First-principles data

According to DFT (r2SCAN), the (102) surface of ReRh2Pt [P4/mmm] (slab: large) has an adsorption energy of O by r2SCAN of -0.88 eV, an adsorption energy of CO by r2SCAN of -2.09 eV and an adsorption energy of O less that of CO by r2SCAN of 1.211 eV.

According to DFT (r2SCAN), a (211)-oriented orthorhombic ScNiB4 surface [No. 55] has an adsorption energy of O by r2SCAN of -2.165 eV.

At the DFT (r2SCAN) level, a (100)-oriented triclinic SrPd6HgBi4 surface [No. 2] (slab: large) shows an adsorption energy of O by r2SCAN of 0.514 eV, an adsorption energy of OOH by r2SCAN of 2.66 eV and an adsorption energy of O less that of OOH by r2SCAN of -2.15 eV.

At the DFT (r2SCAN) level, the (112) surface of Cu4O3 [I41/amd] (slab: large) shows an adsorption energy of O by r2SCAN of 1.49 eV.

According to DFT (r2SCAN), a (12-2)-oriented triclinic Mn3Fe9Co surface [No. 1] has an adsorption energy of O by r2SCAN of -1.515 eV.

At the DFT (r2SCAN) level, a (010)-oriented orthorhombic Rh6CuIn5 surface [No. 65] (slab: large) shows an adsorption energy of O by r2SCAN of 1.04 eV.

According to DFT (r2SCAN), C14 ZrAl2 has an adsorption energy of O by r2SCAN of -2.558 eV.

According to DFT (r2SCAN), a (10-10)-oriented hexagonal GdCo3Ga2 surface [No. 191] (slab: large) has an adsorption energy of O by r2SCAN of -2.42 eV.

At the DFT (r2SCAN) level, the (010) surface of Mn5Fe2 [C2/c] shows an adsorption energy of O by r2SCAN of -1.50 eV, an adsorption energy of C by r2SCAN of 1.57 eV and an adsorption energy of C less that of O by r2SCAN of 3.07 eV.

According to DFT (r2SCAN), a (013)-oriented orthorhombic Sc2SbS surface [No. 62] (slab: large) has an adsorption energy of O by r2SCAN of -2.731 eV.

According to DFT (r2SCAN), a (110)-oriented tetragonal MnCo5Ga4 surface [No. 123] has an adsorption energy of O by r2SCAN of -0.76 eV, an adsorption energy of N by r2SCAN of -1.36 eV and an adsorption energy of N less that of O by r2SCAN of -0.602 eV.

According to DFT (r2SCAN), a (210)-oriented alpha-Co2Si surface (slab: large) has an adsorption energy of O by r2SCAN of -0.758 eV.

According to DFT (r2SCAN), a (001)-oriented tetragonal CaAgBi2 surface [No. 129] has an adsorption energy of O by r2SCAN of -0.025 eV, an adsorption energy of OOH by r2SCAN of 2.55 eV and an adsorption energy of O less that of OOH by r2SCAN of -2.58 eV.

At the DFT (r2SCAN) level, a (10-14)-oriented rhombohedral Ti2CN surface [No. 166] shows an adsorption energy of O by r2SCAN of 0.138 eV.

According to DFT (r2SCAN), a (114)-oriented orthorhombic La3Cu4Ge4 surface [No. 71] (slab: large) has an adsorption energy of O by r2SCAN of -2.20 eV.

At the DFT (r2SCAN) level, a (31-1)-oriented monoclinic Sc2Mo2C3 surface [No. 12] shows an adsorption energy of O by r2SCAN of -2.35 eV, an adsorption energy of C by r2SCAN of 1.86 eV and an adsorption energy of C less that of O by r2SCAN of 4.21 eV.

According to DFT (r2SCAN), the (001) surface of ZrFeIr [Imma] has an adsorption energy of O by r2SCAN of -2.37 eV, an adsorption energy of N by r2SCAN of -1.83 eV and an adsorption energy of N less that of O by r2SCAN of 0.546 eV.

At the DFT (r2SCAN) level, a (110)-oriented cubic Mn2FeCo surface [No. 216] shows an adsorption energy of O by r2SCAN of -1.611 eV.

At the DFT (r2SCAN) level, a (110)-oriented orthorhombic Mn3Fe surface [No. 47] shows an adsorption energy of O by r2SCAN of -1.43 eV, an adsorption energy of N by r2SCAN of -1.33 eV and an adsorption energy of N less that of O by r2SCAN of 0.098 eV.

At the DFT (r2SCAN) level, a (010)-oriented orthorhombic Nb3V surface [No. 63] shows an adsorption energy of O by r2SCAN of -2.692 eV.

According to DFT (r2SCAN), a (101)-oriented L10 FePd surface has an adsorption energy of O by r2SCAN of -0.521 eV.

According to DFT (r2SCAN), the (100) surface of B20 MnSi [P213] has an adsorption energy of O by r2SCAN of -0.82 eV, an adsorption energy of C by r2SCAN of 2.13 eV and an adsorption energy of C less that of O by r2SCAN of 2.95 eV.

At the DFT (r2SCAN) level, the (101) surface of YMoC2 [Pnma] shows an adsorption energy of O by r2SCAN of -2.23 eV, an adsorption energy of N by r2SCAN of -1.03 eV and an adsorption energy of N less that of O by r2SCAN of 1.203 eV.

According to DFT (r2SCAN), a (110)-oriented monoclinic PtGeBi surface [No. 10] has an adsorption energy of O by r2SCAN of -0.04 eV, an adsorption energy of OH by r2SCAN of -0.32 eV and an adsorption energy of O less that of OH by r2SCAN of 0.28 eV.

According to DFT (r2SCAN), a (010)-oriented orthorhombic Rh6CuGa5 surface [No. 65] (slab: large) has an adsorption energy of O by r2SCAN of 0.75 eV.

At the DFT (r2SCAN) level, a (0001)-oriented hexagonal MnPtAl surface [No. 194] (slab: large) shows an adsorption energy of O by r2SCAN of 0.914 eV.

According to DFT (r2SCAN), a (100)-oriented cubic FeTe2 surface [No. 205] (slab: large) has an adsorption energy of O by r2SCAN of 1.23 eV.

At the DFT (r2SCAN) level, tetragonal Nb3W2Mo4 [No. 139] (slab: large) shows an adsorption energy of O by r2SCAN of -2.28 eV.

According to DFT (r2SCAN), rhombohedral Ta4C3 [No. 160] has an adsorption energy of O by r2SCAN of -2.669 eV.

According to DFT (r2SCAN), the (001) surface of HfAg [P4/nmm] has an adsorption energy of O by r2SCAN of -1.03 eV, an adsorption energy of OH by r2SCAN of -0.96 eV and an adsorption energy of O less that of OH by r2SCAN of -0.07 eV.

According to DFT (r2SCAN), a (101)-oriented monoclinic Tc3NiP4 surface [No. 6] has an adsorption energy of O by r2SCAN of -0.17 eV, an adsorption energy of N by r2SCAN of 0.06 eV and an adsorption energy of N less that of O by r2SCAN of 0.23 eV.

At the DFT (r2SCAN) level, a (110)-oriented cubic Fe3NiSi surface [No. 198] (slab: large) shows an adsorption energy of O by r2SCAN of -0.812 eV.